According to DFT-PBE, As2CaCu2Mg [P-3m1] has a calculated density of 5.10 g/cc, an energy relative to competing phases of 30 meV per atom, an E_coh of 3.31 eV atom⁻¹ and an electronic density of states at the Fermi level N(E_F) of 0.05 per eV per atom. According to DFT-PBEsol, Co4P2Ti [P42/mnm] has a calculated density of 7.37 g/cc and an electronic density of states at the Fermi level N(E_F) of 1.21 per eV per atom. In experiments on CO2 (dry ice, Pa-3), the density is 1560 kg/m³. At the r²SCAN+rVV10 level, carbon dioxide [Cmce] shows a calculated density of 1.81 g/cc, an energy relative to competing phases of 9 meV per atom and an E_coh of 5.84 eV atom⁻¹. At the DFT-r2SCAN level, BiO6Pb2 [P42/mnm] shows a calculated density of 9.14 g/cc, an energy relative to competing phases of 16 meV per atom, an E_coh of 3.77 eV atom⁻¹ and an electronic density of states at the Fermi level N(E_F) of 0.19 per eV per atom. According to DFT-r2SCAN, B2LaRh3 [P6/mmm] has a calculated density of 9.52 g/cc, an energy relative to competing phases of 21 meV per atom and an electronic density of states at the Fermi level N(E_F) of 0.48 per eV per atom. According to DFT-PBE, Cu2Li4Te3 [I4/mmm] has a calculated density of 4.61 g/cc, an energy relative to competing phases of 69 meV per atom and an E_coh of 2.95 eV atom⁻¹. At the r²SCAN+D4 level, C3H3S2I [P21/m] shows a calculated density of 2.48 g/cc and an energy relative to competing phases of 152 meV per atom. At the r²SCAN+rVV10 level, AcSbSc [I4/mmm] shows a calculated density of 7.09 g/cc, an energy relative to competing phases of 24 meV per atom, an E_coh of 4.59 eV atom⁻¹ and an electronic density of states at the Fermi level N(E_F) of 0.89 per eV per atom. According to DFT-r2SCAN, BeN4Si2Sr [R3] has a calculated density of 3.62 g/cc and an E_coh of 5.66 eV atom⁻¹. According to DFT-r2SCAN, CoP2W2 [P-4m2] has a calculated density of 12.05 g/cc, an energy relative to competing phases of 65 meV per atom, an E_coh of 5.81 eV atom⁻¹ and an electronic density of states at the Fermi level N(E_F) of 0.24 per eV per atom. At the r²SCAN+rVV10 level, Rb2SbBr6 [Fm-3m] shows a calculated density of 4.30 g/cc, an energy relative to competing phases of -25 meV per atom, an E_coh of 2.75 eV atom⁻¹ and an electronic density of states at the Fermi level N(E_F) of 0.34 per eV per atom. At the r²SCAN+D4 level, Cl12H4N2Sb2 [P1] shows a calculated density of 2.53 g/cc and an energy relative to competing phases of 187 meV per atom. At the DFT-r2SCAN level, H6Li2MnO6 [P31c] shows a calculated density of 2.66 g/cc, an energy relative to competing phases of 66 meV per atom and an E_coh of 3.96 eV atom⁻¹. At the r²SCAN+rVV10 level, Br2GaIn [Pmma] shows a calculated density of 4.95 g/cc, an energy relative to competing phases of 79 meV per atom and an E_coh of 2.78 eV atom⁻¹. At the r²SCAN+rVV10 level, O4RbScTi [P21/m] shows a calculated density of 4.00 g/cc, an energy relative to competing phases of 20 meV per atom and an E_coh of 6.32 eV atom⁻¹. According to r²SCAN+U, Fe3Li3Ni2O8 [Immm] has a calculated density of 5.09 g/cc and an energy relative to competing phases of 35 meV per atom.